Calculated properties

compound; case; method; remark; lower bound on log10(r_uptake on W(110) / r_uptake on Si₃N₄) at 350 °C; upper limit of the log10 uptake-rate ratio W(110)/Si₃N₄ at 350 °C
clean W(110) vs. a-Si₃N₄, σ(NH₂) = 4.3 nm⁻², σ(NH) = 4.3 nm⁻²; "initial uptake of bis(cyclopentadienyl)dimethylhafnium after the inhibitor butanal (100 Pa; a full layer wherever it stays), partial pressure of the precursor: 10 Pa"; transition-state theory on optB88-vdW//r²SCAN+rVV10 (no better than guessing on published processes); "r2SCAN+rVV10 missed its lab check on sticking probabilities; first steps on ideal surfaces, not a film's selectivity; one patch of a glass that a learned potential made; the limits are for a further step that takes 1 s or no time; the slab has a lower form; this approach missed its lab check on selectivity; uptake on W(110) is rough"; 1.4; 2.9